DFT results

1. Br/Ge(100)-(2×1) with Br-Ge-Ge-Br dimers, etch step (*Ge)2(*GeBr)GeBr + HCl(g) → (*Ge)2GeBrCl + *GeHBr (HCl breaking the Ge-Ge dimer bond), 1.28 nm² cell: transition-state theory on RPBE//r²SCAN+rVV10 (remark: r2SCAN+rVV10 missed its lab check on barriers) log10 of the reaction rate per free site in s⁻¹ from the gas phase at 1 Torr and 25 °C -37.7, log10 of the reaction rate per free site in s⁻¹ from the gas phase at 1 Torr and 250 °C -20.2, log10 of the reaction rate per free site in s⁻¹ from the gas phase at 1 Torr and 600 °C -10.8